PBEsol gives SrCa2Zn2Si2 (R-3m) an elastic constant C33 of 51.57 GPa, an elastic constant C44 of 13.90 GPa, a Poisson's ratio (Hill average) of 0.226, a longitudinal speed of sound in a polycrystal of 4.778 km/s, a transverse speed of sound in a polycrystal of 2.843 km/s and an elastic Debye temperature of 318.3 K.

HSE06 gives Sr2AuN (R3m) a calculated smallest direct gap of 1.320 eV.

PBEsol gives Ge3O4 (P4_2/mbc) a volume of 13.0 Å³ per atom.

HSE06 gives neutral Vac_Hf (site 1 of 3) in Hf3Nb3TiC7 (Cm) (vs. pure elements, 42 atoms/cell) (remark: doubtful: it includes the strain energy of another functional's geometry) a formation energy of 8.55 eV.